DFT results

At the r2SCAN on HSE06 geometries level, aluminum substituting for silicon paired with a hydrogen interstitial defect in alpha-quartz SiO$_{2}$ (charge +1, spin 1/2, about C1 symmetry, nucleus: O with 2 Si at 1.60 to 1.63 Å, 2.54 Å from the atom with the most spin) (remark: HSE06, which gave the structure, may spread the hole too far) shows a nuclear quadrupole coupling constant of ¹⁷O of -4.35 MHz and a N↑ − N↓ in the atom's Voronoi cell of 0.096 electrons.
According to r2SCAN on HSE06 geometries, nitrogen substituting for oxygen paired with nitrogen substituting for oxygen in ZnO (charge +1, spin 1/2, about C1 symmetry, nucleus: O with 4 Zn at 1.92 to 1.98 Å, 3.82 Å from the atom with the most spin) (remark: this charge is never the stable one; the sign means little, as η is near 1) has a nuclear quadrupole coupling constant of ¹⁷O of 0.90 MHz.